Relaxed structures from a DFT study of Sc on Ta's site at the ⟨100⟩ edge dislocation in Ta (Im-3m)

They can include metastable forms and reference structures, such as a clean host or a free molecule. Learned potentials proposed many of the starting structures, and made any amorphous part.

The defect in the dipole's cell (ScTa407), relaxed in PBEsol with the first 202 atoms held:
408
Lattice="28.0768 0 0 0.112 27.8346 2.3206 0 0 9.2825" pbc="T T T"
Ta 12.309 1.242 2.318
Ta 5.327 1.472 2.318
Ta 8.729 1.502 2.318
Ta 14.313 3.249 2.318
Ta 27.883 3.274 2.318
Ta 3.347 3.497 2.319
Ta 10.697 3.538 2.317
Ta 7.019 3.828 2.317
Ta 16.106 5.436 2.319
Ta 19.435 5.353 2.319
Ta 22.764 5.365 2.319
Ta 26.097 5.458 2.318
Ta 1.37 5.593 2.318
Ta 12.763 5.572 2.317
Ta 4.778 5.749 2.321
Ta 9.258 5.774 2.313
Ta 17.836 7.697 2.318
Ta 21.106 7.659 2.319
Ta 24.381 7.711 2.319
Ta 14.589 7.81 2.318
Ta 27.636 7.831 2.318
Ta 2.739 8.019 2.319
Ta 11.427 8.005 2.315
Ta 5.71 8.284 2.317
Ta 8.484 8.375 2.315
Ta 19.503 10.005 2.319
Ta 22.727 10.01 2.32
Ta 16.317 10.117 2.317
Ta 25.921 10.127 2.32
Ta 0.963 10.323 2.319
Ta 13.211 10.316 2.317
Ta 4.005 10.595 2.318
Ta 10.188 10.617 2.316
Ta 7.082 10.804 2.316
Ta 2.404 12.882 2.318
Ta 11.787 12.89 2.317
Ta 5.515 13.109 2.318
Ta 8.672 13.114 2.316
Ta 3.933 15.4 2.317
Ta 10.266 15.406 2.318
Ta 7.101 15.495 2.317
Ta 5.497 17.825 2.317
Ta 8.721 17.83 2.318
Ta 7.118 20.176 2.318
Ta 5.461 22.47 2.318
Ta 8.789 22.482 2.318
Ta 7.131 24.783 2.318
Ta 5.442 27.041 2.318
Ta 8.841 27.06 2.318
Ta 3.553 1.359 4.638
Ta 10.469 1.425 4.638
Ta 7.043 1.525 4.638
Ta 1.551 3.376 4.639
Ta 12.562 3.352 4.638
Ta 5.207 3.688 4.639
Ta 8.789 3.801 4.638
Ta 21.1 5.344 4.639
Ta 17.769 5.387 4.64
Ta 24.431 5.407 4.639
Ta 14.436 5.5 4.639
Ta 27.765 5.52 4.638
Ta 11.097 5.629 4.637
Ta 3.053 5.663 4.64
Ta 6.778 5.936 4.645
Ta 16.206 7.748 4.639
Ta 19.47 7.666 4.639
Ta 22.744 7.674 4.64
Ta 26.014 7.767 4.639
Ta 1.161 7.909 4.639
Ta 12.992 7.902 4.637
Ta 4.266 8.111 4.638
Ta 9.918 8.076 4.635
Ta 7.119 8.6 4.637
Ta 17.903 10.046 4.639
Ta 21.115 9.994 4.641
Ta 24.33 10.056 4.641
Ta 14.75 10.207 4.638
Ta 27.495 10.216 4.64
Ta 2.487 10.444 4.639
Ta 11.692 10.442 4.636
Ta 5.509 10.768 4.638
Ta 8.679 10.779 4.637
Ta 0.867 12.76 4.639
Ta 13.315 12.758 4.638
Ta 3.943 13.016 4.638
Ta 10.246 13.026 4.637
Ta 7.096 13.143 4.637
Ta 11.829 15.316 4.639
Ta 5.514 15.464 4.637
Ta 8.687 15.472 4.638
Ta 3.894 17.779 4.637
Ta 7.109 17.841 4.638
Ta 10.322 17.789 4.639
Ta 5.48 20.161 4.638
Ta 8.754 20.169 4.639
Ta 7.124 22.491 4.639
Ta 5.441 24.76 4.639
Ta 8.823 24.775 4.639
Ta 3.726 26.98 4.638
Ta 10.546 27.007 4.639
Ta 7.143 27.07 4.639
Ta 12.309 1.242 6.959
Ta 5.327 1.472 6.959
Ta 8.729 1.501 6.959
Ta 14.313 3.249 6.96
Ta 27.883 3.274 6.959
Ta 3.347 3.497 6.96
Ta 10.697 3.538 6.958
Ta 7.019 3.828 6.959
Ta 16.106 5.436 6.96
Ta 19.435 5.353 6.96
Ta 22.764 5.365 6.96
Ta 26.097 5.458 6.959
Ta 1.37 5.593 6.959
Ta 12.763 5.572 6.958
Ta 4.778 5.749 6.962
Ta 9.258 5.774 6.954
Ta 17.836 7.697 6.96
Ta 21.106 7.659 6.961
Ta 24.381 7.711 6.96
Ta 14.589 7.81 6.959
Ta 27.636 7.831 6.959
Ta 2.739 8.019 6.96
Ta 11.427 8.005 6.956
Ta 5.71 8.284 6.958
Ta 8.484 8.375 6.956
Ta 19.503 10.005 6.96
Ta 22.727 10.01 6.962
Ta 16.317 10.117 6.959
Ta 25.921 10.127 6.961
Ta 0.963 10.323 6.96
Ta 13.211 10.316 6.958
Ta 4.005 10.595 6.959
Ta 10.188 10.617 6.957
Ta 7.082 10.804 6.958
Ta 2.404 12.882 6.959
Ta 11.787 12.89 6.958
Ta 5.515 13.109 6.959
Ta 8.672 13.114 6.957
Ta 3.933 15.4 6.958
Ta 10.266 15.406 6.959
Ta 7.101 15.495 6.958
Ta 5.497 17.825 6.958
Ta 8.721 17.83 6.959
Ta 7.118 20.176 6.959
Ta 5.461 22.47 6.96
Ta 8.789 22.482 6.959
Ta 7.131 24.783 6.959
Ta 5.442 27.041 6.959
Ta 8.841 27.06 6.96
Ta 3.553 1.359 9.279
Ta 10.469 1.425 9.279
Ta 7.043 1.525 9.279
Ta 1.551 3.376 9.28
Ta 12.562 3.352 9.279
Ta 5.206 3.688 9.28
Ta 8.789 3.801 9.279
Ta 21.1 5.343 9.28
Ta 17.769 5.387 9.281
Ta 24.431 5.407 9.279
Ta 14.436 5.5 9.28
Ta 27.765 5.52 9.279
Ta 11.097 5.629 9.277
Ta 3.053 5.663 9.281
Ta 6.778 5.936 9.285
Ta 16.206 7.748 9.28
Ta 19.47 7.666 9.28
Ta 22.744 7.674 9.281
Ta 26.014 7.767 9.28
Ta 1.161 7.909 9.28
Ta 12.992 7.902 9.277
Ta 4.266 8.111 9.279
Ta 9.918 8.076 9.276
Ta 7.119 8.6 9.277
Ta 17.903 10.046 9.279
Ta 21.115 9.994 9.281
Ta 24.33 10.056 9.282
Ta 14.75 10.207 9.279
Ta 27.495 10.216 9.28
Ta 2.487 10.444 9.28
Ta 11.692 10.442 9.277
Ta 5.509 10.768 9.279
Ta 8.679 10.779 9.277
Ta 0.867 12.76 9.28
Ta 13.315 12.758 9.279
Ta 3.943 13.016 9.279
Ta 10.246 13.026 9.278
Ta 7.096 13.143 9.278
Ta 11.829 15.316 9.28
Ta 5.514 15.464 9.278
Ta 8.687 15.472 9.279
Ta 3.894 17.779 9.278
Ta 7.109 17.841 9.278
Ta 10.322 17.789 9.28
Ta 5.48 20.161 9.279
Ta 8.754 20.169 9.28
Ta 7.125 22.491 9.279
Ta 5.441 24.76 9.28
Ta 8.823 24.775 9.28
Ta 3.726 26.98 9.279
Ta 10.546 27.007 9.279
Ta 7.143 27.07 9.279
Ta 19.387 0.778 2.318
Ta 22.783 0.793 2.319
Ta 15.946 0.921 2.319
Ta 26.237 0.952 2.319
Ta 1.741 1.217 2.318
Ta 17.716 3.103 2.318
Ta 21.094 3.054 2.319
Ta 24.467 3.121 2.318
Ta 21.123 12.336 2.321
Ta 17.957 12.426 2.319
Ta 24.293 12.433 2.321
Ta 14.851 12.636 2.318
Ta 27.405 12.64 2.319
Ta 19.552 14.714 2.322
Ta 22.712 14.719 2.322
Ta 16.438 14.942 2.32
Ta 25.824 14.95 2.321
Ta 0.822 15.193 2.318
Ta 13.372 15.197 2.318
Ta 21.142 17.023 2.324
Ta 18.038 17.214 2.321
Ta 24.225 17.232 2.325
Ta 15.012 17.515 2.32
Ta 27.263 17.511 2.319
Ta 2.305 17.706 2.318
Ta 11.906 17.717 2.318
Ta 19.74 19.47 2.307
Ta 22.523 19.535 2.341
Ta 16.793 19.819 2.324
Ta 25.492 19.813 2.32
Ta 0.594 20.003 2.319
Ta 13.632 20.02 2.317
Ta 3.845 20.123 2.318
Ta 10.388 20.137 2.317
Ta 23.466 22.105 2.31
Ta 26.86 22.238 2.325
Ta 15.46 22.256 2.316
Ta 2.13 22.377 2.321
Ta 12.117 22.397 2.316
Ta 21.191 24.023 2.316
Ta 17.491 24.319 2.324
Ta 24.892 24.342 2.313
Ta 0.344 24.561 2.319
Ta 13.913 24.583 2.315
Ta 3.757 24.713 2.319
Ta 10.509 24.733 2.317
Ta 19.488 26.342 2.319
Ta 22.896 26.357 2.31
Ta 15.896 26.609 2.322
Ta 26.491 26.625 2.319
Ta 1.985 26.882 2.318
Ta 12.273 26.919 2.316
Ta 18.918 22.085 2.404
Ta 17.678 0.838 4.637
Ta 21.084 0.766 4.64
Ta 24.496 0.856 4.641
Ta 14.153 1.066 4.639
Ta 28.018 1.081 4.639
Ta 19.402 3.063 4.639
Ta 22.784 3.075 4.64
Ta 16.022 3.168 4.638
Ta 26.164 3.188 4.638
Ta 19.536 12.364 4.64
Ta 22.711 12.37 4.641
Ta 16.394 12.517 4.639
Ta 25.858 12.525 4.64
Ta 21.129 14.691 4.641
Ta 17.979 14.807 4.641
Ta 24.282 14.818 4.64
Ta 14.908 15.072 4.639
Ta 27.36 15.071 4.639
Ta 2.369 15.308 4.638
Ta 19.546 17.055 4.641
Ta 22.71 17.07 4.64
Ta 16.53 17.385 4.641
Ta 25.742 17.385 4.639
Ta 0.733 17.616 4.639
Ta 13.472 17.624 4.639
Ta 21.084 19.249 4.642
Ta 18.295 19.745 4.643
Ta 23.966 19.726 4.64
Ta 15.222 19.923 4.641
Ta 27.064 19.923 4.639
Ta 2.213 20.068 4.639
Ta 12.015 20.085 4.639
Ta 21.483 21.914 4.637
Ta 17.097 22.201 4.642
Ta 25.17 22.175 4.639
Ta 0.461 22.314 4.64
Ta 13.78 22.33 4.639
Ta 3.795 22.428 4.64
Ta 10.454 22.447 4.638
Ta 19.434 24.058 4.64
Ta 23.027 24.155 4.64
Ta 15.638 24.491 4.64
Ta 26.676 24.462 4.639
Ta 2.061 24.647 4.639
Ta 12.199 24.669 4.639
Ta 21.187 26.322 4.639
Ta 17.74 26.422 4.639
Ta 24.672 26.477 4.639
Ta 0.211 26.758 4.639
Ta 14.052 26.78 4.638
Ta 22.524 19.534 6.94
Ta 18.917 22.085 6.886
Ta 19.385 0.785 6.959
Ta 22.784 0.797 6.96
Ta 15.942 0.926 6.96
Ta 26.238 0.953 6.96
Ta 1.742 1.217 6.959
Ta 17.716 3.104 6.959
Ta 21.092 3.053 6.96
Ta 24.47 3.122 6.959
Ta 21.123 12.336 6.961
Ta 17.957 12.426 6.96
Ta 24.293 12.433 6.961
Ta 14.851 12.636 6.959
Ta 27.405 12.64 6.959
Ta 19.552 14.715 6.961
Ta 22.712 14.719 6.958
Ta 16.437 14.942 6.961
Ta 25.824 14.95 6.958
Ta 0.823 15.193 6.959
Ta 13.372 15.196 6.96
Ta 21.143 17.023 6.958
Ta 18.038 17.214 6.961
Ta 24.225 17.232 6.954
Ta 15.012 17.514 6.961
Ta 27.263 17.511 6.959
Ta 2.305 17.707 6.958
Ta 11.907 17.716 6.961
Ta 19.74 19.47 6.979
Ta 16.793 19.819 6.961
Ta 25.492 19.813 6.959
Ta 0.594 20.002 6.96
Ta 13.632 20.019 6.962
Ta 3.845 20.123 6.958
Ta 10.388 20.137 6.96
Ta 23.464 22.105 6.966
Ta 26.86 22.238 6.954
Ta 15.46 22.256 6.965
Ta 2.13 22.377 6.96
Ta 12.118 22.397 6.96
Ta 21.191 24.023 6.964
Ta 17.491 24.319 6.956
Ta 24.891 24.342 6.965
Ta 0.344 24.561 6.959
Ta 13.912 24.583 6.963
Ta 3.758 24.713 6.959
Ta 10.509 24.733 6.96
Ta 19.489 26.342 6.96
Ta 22.896 26.357 6.968
Ta 15.896 26.609 6.957
Ta 26.49 26.625 6.96
Ta 1.985 26.882 6.958
Ta 12.273 26.919 6.96
Ta 17.678 0.838 9.282
Ta 21.084 0.766 9.279
Ta 24.496 0.856 9.28
Ta 14.154 1.066 9.28
Ta 28.018 1.081 9.28
Ta 19.403 3.063 9.28
Ta 22.783 3.075 9.279
Ta 16.022 3.168 9.282
Ta 26.164 3.188 9.28
Ta 19.536 12.359 9.281
Ta 22.712 12.364 9.283
Ta 16.394 12.517 9.28
Ta 25.861 12.523 9.281
Ta 21.131 14.674 9.282
Ta 17.976 14.801 9.282
Ta 24.289 14.806 9.281
Ta 14.908 15.075 9.28
Ta 27.359 15.077 9.281
Ta 2.367 15.308 9.279
Ta 19.548 17.031 9.282
Ta 22.732 17.033 9.281
Ta 16.529 17.386 9.283
Ta 25.74 17.392 9.28
Ta 0.732 17.618 9.28
Ta 13.474 17.626 9.281
Ta 21.153 19.133 9.283
Ta 18.314 19.726 9.284
Ta 23.965 19.73 9.281
Ta 15.238 19.934 9.282
Ta 27.069 19.921 9.28
Ta 2.214 20.067 9.28
Ta 12.018 20.085 9.28
Sc 21.16 21.825 9.282
Ta 17.154 22.187 9.283
Ta 25.205 22.171 9.28
Ta 0.468 22.312 9.281
Ta 13.789 22.333 9.28
Ta 3.794 22.427 9.281
Ta 10.456 22.448 9.279
Ta 19.335 24.116 9.281
Ta 23.019 24.138 9.281
Ta 15.678 24.472 9.281
Ta 26.688 24.465 9.28
Ta 2.064 24.646 9.28
Ta 12.202 24.669 9.28
Ta 21.182 26.3 9.28
Ta 17.72 26.451 9.28
Ta 24.675 26.473 9.281
Ta 0.214 26.758 9.28
Ta 14.064 26.774 9.28

The defect in the dipole's cell (ScTa407), relaxed in PBEsol with the first 200 atoms held:
408
Lattice="28.0768 0 0 0.112 27.8346 2.3206 0 0 9.2825" pbc="T T T"
Ta 1.74 1.215 2.318
Ta 5.327 1.472 2.318
Ta 8.729 1.502 2.318
Ta 27.883 3.274 2.318
Ta 3.347 3.497 2.319
Ta 10.697 3.538 2.317
Ta 7.019 3.828 2.317
Ta 16.106 5.436 2.319
Ta 22.764 5.365 2.319
Ta 26.097 5.458 2.318
Ta 1.37 5.593 2.318
Ta 12.763 5.572 2.317
Ta 4.778 5.749 2.321
Ta 9.258 5.774 2.313
Ta 17.836 7.697 2.318
Ta 21.106 7.659 2.319
Ta 24.381 7.711 2.319
Ta 14.589 7.81 2.318
Ta 27.636 7.831 2.318
Ta 2.739 8.019 2.319
Ta 11.427 8.005 2.315
Ta 5.71 8.284 2.317
Ta 8.484 8.375 2.315
Ta 19.503 10.005 2.319
Ta 22.727 10.01 2.32
Ta 16.317 10.117 2.317
Ta 25.921 10.127 2.32
Ta 0.963 10.323 2.319
Ta 13.211 10.316 2.317
Ta 4.005 10.595 2.318
Ta 10.188 10.617 2.316
Ta 7.082 10.804 2.316
Ta 27.404 12.641 2.318
Ta 2.404 12.882 2.318
Ta 11.787 12.89 2.317
Ta 5.515 13.109 2.318
Ta 8.672 13.114 2.316
Ta 0.821 15.194 2.319
Ta 3.933 15.4 2.317
Ta 7.101 15.495 2.317
Ta 2.303 17.708 2.317
Ta 5.497 17.825 2.317
Ta 8.721 17.83 2.318
Ta 3.844 20.124 2.318
Ta 7.118 20.176 2.318
Ta 5.461 22.47 2.318
Ta 3.756 24.713 2.319
Ta 7.131 24.783 2.318
Ta 1.984 26.882 2.318
Ta 5.442 27.041 2.318
Ta 8.841 27.06 2.318
Ta 3.553 1.359 4.638
Ta 10.469 1.425 4.638
Ta 7.043 1.525 4.638
Ta 26.164 3.188 4.639
Ta 1.551 3.376 4.639
Ta 12.562 3.352 4.638
Ta 5.207 3.688 4.639
Ta 8.789 3.801 4.638
Ta 21.1 5.344 4.639
Ta 17.769 5.387 4.64
Ta 24.431 5.407 4.639
Ta 14.436 5.5 4.639
Ta 27.765 5.52 4.638
Ta 11.097 5.629 4.637
Ta 3.053 5.663 4.64
Ta 6.778 5.936 4.645
Ta 16.206 7.748 4.639
Ta 19.47 7.666 4.639
Ta 22.744 7.674 4.64
Ta 26.014 7.767 4.639
Ta 1.161 7.909 4.639
Ta 12.992 7.902 4.637
Ta 4.266 8.111 4.638
Ta 9.918 8.076 4.635
Ta 7.119 8.6 4.637
Ta 17.903 10.046 4.639
Ta 21.115 9.994 4.641
Ta 24.33 10.056 4.641
Ta 14.75 10.207 4.638
Ta 27.495 10.216 4.64
Ta 2.487 10.444 4.639
Ta 11.692 10.442 4.636
Ta 5.509 10.768 4.638
Ta 8.679 10.779 4.637
Ta 0.867 12.76 4.639
Ta 3.943 13.016 4.638
Ta 10.246 13.026 4.637
Ta 7.096 13.143 4.637
Ta 2.367 15.309 4.639
Ta 5.514 15.464 4.637
Ta 8.687 15.472 4.638
Ta 3.894 17.779 4.637
Ta 7.109 17.841 4.638
Ta 5.48 20.161 4.638
Ta 3.793 22.427 4.64
Ta 7.124 22.491 4.639
Ta 5.441 24.76 4.639
Ta 3.726 26.98 4.638
Ta 7.143 27.07 4.639
Ta 1.74 1.215 6.959
Ta 5.327 1.472 6.959
Ta 8.729 1.501 6.959
Ta 27.883 3.274 6.959
Ta 3.347 3.497 6.96
Ta 10.697 3.538 6.958
Ta 7.019 3.828 6.959
Ta 16.106 5.436 6.96
Ta 22.764 5.365 6.96
Ta 26.097 5.458 6.959
Ta 1.37 5.593 6.959
Ta 12.763 5.572 6.958
Ta 4.778 5.749 6.962
Ta 9.258 5.774 6.954
Ta 17.836 7.697 6.96
Ta 21.106 7.659 6.961
Ta 24.381 7.711 6.96
Ta 14.589 7.81 6.959
Ta 27.636 7.831 6.959
Ta 2.739 8.019 6.96
Ta 11.427 8.005 6.956
Ta 5.71 8.284 6.958
Ta 8.484 8.375 6.956
Ta 19.503 10.005 6.96
Ta 22.727 10.01 6.962
Ta 16.317 10.117 6.959
Ta 25.921 10.127 6.961
Ta 0.963 10.323 6.96
Ta 13.211 10.316 6.958
Ta 4.005 10.595 6.959
Ta 10.188 10.617 6.957
Ta 7.082 10.804 6.958
Ta 27.404 12.641 6.96
Ta 2.404 12.882 6.959
Ta 11.787 12.89 6.958
Ta 5.515 13.109 6.959
Ta 8.672 13.114 6.957
Ta 0.821 15.194 6.96
Ta 3.933 15.4 6.958
Ta 7.101 15.495 6.958
Ta 2.303 17.708 6.959
Ta 5.497 17.825 6.958
Ta 8.721 17.83 6.959
Ta 3.844 20.124 6.959
Ta 7.118 20.176 6.959
Ta 5.461 22.47 6.96
Ta 3.756 24.713 6.96
Ta 7.131 24.783 6.959
Ta 1.984 26.882 6.959
Ta 5.442 27.041 6.959
Ta 8.841 27.06 6.96
Ta 3.553 1.359 9.279
Ta 10.469 1.425 9.279
Ta 7.043 1.525 9.279
Ta 26.164 3.188 9.28
Ta 1.551 3.376 9.28
Ta 12.562 3.352 9.279
Ta 5.206 3.688 9.28
Ta 8.789 3.801 9.279
Ta 21.1 5.343 9.28
Ta 17.769 5.387 9.281
Ta 24.431 5.407 9.279
Ta 14.436 5.5 9.28
Ta 27.765 5.52 9.279
Ta 11.097 5.629 9.277
Ta 3.053 5.663 9.281
Ta 6.778 5.936 9.285
Ta 16.206 7.748 9.28
Ta 19.47 7.666 9.28
Ta 22.744 7.674 9.281
Ta 26.014 7.767 9.28
Ta 1.161 7.909 9.28
Ta 12.992 7.902 9.277
Ta 4.266 8.111 9.279
Ta 9.918 8.076 9.276
Ta 7.119 8.6 9.277
Ta 17.903 10.046 9.279
Ta 21.115 9.994 9.281
Ta 24.33 10.056 9.282
Ta 14.75 10.207 9.279
Ta 27.495 10.216 9.28
Ta 2.487 10.444 9.28
Ta 11.692 10.442 9.277
Ta 5.509 10.768 9.279
Ta 8.679 10.779 9.277
Ta 0.867 12.76 9.28
Ta 3.943 13.016 9.279
Ta 10.246 13.026 9.278
Ta 7.096 13.143 9.278
Ta 2.367 15.309 9.279
Ta 5.514 15.464 9.278
Ta 8.687 15.472 9.279
Ta 3.894 17.779 9.278
Ta 7.109 17.841 9.278
Ta 5.48 20.161 9.279
Ta 3.793 22.427 9.28
Ta 7.125 22.491 9.279
Ta 5.441 24.76 9.28
Ta 3.726 26.98 9.279
Ta 7.143 27.07 9.279
Ta 19.378 0.778 2.317
Ta 22.783 0.81 2.32
Ta 15.952 0.91 2.315
Ta 26.253 0.967 2.319
Ta 12.316 1.238 2.317
Ta 17.711 3.1 2.316
Ta 21.09 3.056 2.319
Ta 24.467 3.126 2.319
Ta 14.311 3.247 2.317
Ta 19.435 5.353 2.319
Ta 21.128 12.338 2.32
Ta 17.959 12.411 2.319
Ta 24.293 12.44 2.319
Ta 14.842 12.623 2.317
Ta 19.551 14.686 2.32
Ta 22.714 14.734 2.319
Ta 16.412 14.896 2.32
Ta 25.813 14.963 2.319
Ta 13.366 15.201 2.319
Ta 10.262 15.405 2.318
Ta 21.142 16.987 2.32
Ta 17.966 17.098 2.319
Ta 24.196 17.27 2.318
Ta 14.99 17.514 2.319
Ta 27.252 17.511 2.318
Ta 11.898 17.72 2.319
Ta 19.562 19.153 2.322
Ta 22.42 19.588 2.318
Ta 16.767 19.837 2.32
Ta 25.465 19.825 2.319
Ta 0.59 19.997 2.319
Ta 13.624 20.02 2.319
Ta 10.384 20.14 2.318
Sc 19.519 21.839 2.321
Ta 23.423 22.096 2.319
Ta 26.858 22.236 2.319
Ta 15.425 22.266 2.32
Ta 2.13 22.373 2.319
Ta 12.111 22.4 2.318
Ta 8.789 22.484 2.317
Ta 21.321 24.098 2.318
Ta 17.63 24.199 2.319
Ta 24.885 24.337 2.318
Ta 0.347 24.559 2.319
Ta 13.902 24.592 2.318
Ta 10.508 24.735 2.318
Ta 19.5 26.312 2.318
Ta 22.928 26.4 2.319
Ta 15.954 26.549 2.319
Ta 26.5 26.631 2.319
Ta 12.273 26.921 2.317
Ta 17.677 0.829 4.639
Ta 21.077 0.771 4.639
Ta 24.501 0.87 4.64
Ta 14.17 1.051 4.64
Ta 28.031 1.09 4.639
Ta 19.397 3.065 4.639
Ta 22.78 3.081 4.639
Ta 16.021 3.164 4.639
Ta 19.541 12.356 4.643
Ta 22.715 12.374 4.641
Ta 16.394 12.511 4.639
Ta 25.856 12.53 4.639
Ta 13.31 12.754 4.64
Ta 21.133 14.69 4.644
Ta 17.977 14.785 4.648
Ta 24.277 14.834 4.64
Ta 14.896 15.066 4.646
Ta 27.354 15.076 4.637
Ta 11.821 15.314 4.639
Ta 22.692 17.102 4.642
Ta 25.724 17.392 4.633
Ta 0.726 17.616 4.636
Ta 13.459 17.626 4.641
Ta 10.316 17.791 4.639
Ta 21.046 19.32 4.612
Ta 23.943 19.716 4.628
Ta 15.218 19.924 4.642
Ta 27.063 19.918 4.631
Ta 2.212 20.064 4.637
Ta 12.012 20.092 4.638
Ta 8.752 20.171 4.639
Ta 17.148 22.217 4.605
Ta 25.189 22.163 4.633
Ta 0.466 22.309 4.636
Ta 13.79 22.334 4.646
Ta 10.453 22.453 4.639
Ta 19.468 24.045 4.632
Ta 23.092 24.2 4.638
Ta 15.683 24.47 4.629
Ta 26.688 24.462 4.634
Ta 2.064 24.645 4.638
Ta 12.206 24.671 4.64
Ta 8.822 24.777 4.64
Ta 17.764 26.396 4.624
Ta 24.707 26.509 4.641
Ta 0.217 26.76 4.636
Ta 14.078 26.769 4.635
Ta 10.549 27.007 4.64
Ta 19.544 17.044 4.653
Ta 16.506 17.362 4.656
Ta 18.243 19.692 4.684
Ta 21.187 26.328 4.651
Ta 21.595 21.958 4.896
Ta 19.378 0.777 6.961
Ta 22.783 0.81 6.959
Ta 15.953 0.91 6.963
Ta 26.252 0.967 6.96
Ta 12.316 1.238 6.96
Ta 17.711 3.1 6.962
Ta 21.09 3.056 6.96
Ta 24.467 3.127 6.959
Ta 14.311 3.247 6.96
Ta 19.435 5.353 6.96
Ta 21.128 12.346 6.961
Ta 17.961 12.425 6.96
Ta 24.293 12.438 6.961
Ta 14.849 12.631 6.959
Ta 19.559 14.724 6.961
Ta 22.715 14.738 6.96
Ta 16.431 14.93 6.96
Ta 25.818 14.953 6.96
Ta 13.36 15.19 6.96
Ta 10.261 15.406 6.959
Ta 21.147 17.045 6.96
Ta 18.033 17.207 6.961
Ta 24.213 17.247 6.959
Ta 14.987 17.501 6.961
Ta 27.255 17.508 6.96
Ta 11.895 17.717 6.96
Ta 19.757 19.463 6.96
Ta 22.528 19.58 6.96
Ta 16.761 19.822 6.963
Ta 25.5 19.808 6.96
Ta 0.592 19.996 6.96
Ta 13.627 20.026 6.961
Ta 10.387 20.143 6.959
Ta 18.943 22.063 6.966
Ta 23.573 22.092 6.96
Ta 26.876 22.236 6.96
Ta 15.473 22.271 6.961
Ta 2.129 22.373 6.96
Ta 12.124 22.403 6.959
Ta 8.789 22.485 6.958
Ta 21.219 24.052 6.961
Ta 17.529 24.292 6.96
Ta 24.951 24.378 6.959
Ta 0.352 24.561 6.96
Ta 13.926 24.585 6.959
Ta 10.515 24.737 6.959
Ta 19.473 26.352 6.959
Ta 22.931 26.387 6.959
Ta 15.93 26.584 6.96
Ta 26.515 26.641 6.96
Ta 12.282 26.92 6.958
Ta 21.598 21.957 9.027
Ta 18.246 19.694 9.241
Ta 17.672 0.828 9.28
Ta 21.079 0.775 9.281
Ta 24.503 0.868 9.281
Ta 14.176 1.043 9.28
Ta 28.023 1.085 9.28
Ta 19.401 3.059 9.281
Ta 22.778 3.077 9.28
Ta 16.016 3.164 9.28
Ta 19.541 12.356 9.278
Ta 22.715 12.374 9.282
Ta 16.393 12.511 9.279
Ta 25.856 12.531 9.281
Ta 13.31 12.754 9.278
Ta 21.133 14.691 9.277
Ta 17.977 14.785 9.274
Ta 24.276 14.835 9.28
Ta 14.897 15.066 9.274
Ta 27.355 15.076 9.282
Ta 11.821 15.313 9.28
Ta 19.543 17.044 9.269
Ta 22.692 17.101 9.278
Ta 16.506 17.363 9.266
Ta 25.724 17.394 9.286
Ta 0.726 17.616 9.282
Ta 13.458 17.626 9.279
Ta 10.316 17.791 9.279
Ta 21.045 19.319 9.308
Ta 23.943 19.716 9.292
Ta 15.217 19.924 9.281
Ta 27.063 19.919 9.288
Ta 2.213 20.064 9.281
Ta 12.011 20.092 9.28
Ta 8.752 20.171 9.279
Ta 17.146 22.217 9.32
Ta 25.188 22.163 9.288
Ta 0.467 22.31 9.284
Ta 13.789 22.335 9.273
Ta 10.453 22.454 9.277
Ta 19.467 24.045 9.288
Ta 23.093 24.201 9.282
Ta 15.683 24.471 9.29
Ta 26.688 24.462 9.286
Ta 2.064 24.646 9.282
Ta 12.206 24.671 9.279
Ta 8.822 24.776 9.278
Ta 21.187 26.328 9.268
Ta 17.763 26.396 9.296
Ta 24.708 26.509 9.28
Ta 0.216 26.759 9.283
Ta 14.078 26.769 9.283
Ta 10.549 27.007 9.278
